DFT results

In-site Al in AuAg9In2 [P4/mmm, no. 123] (1 out of 4) was studied in r2SCAN (remark: doubtful), where its electronic density of states near the Fermi level (within about 0.4 eV) equals 0.284 states/eV per atom.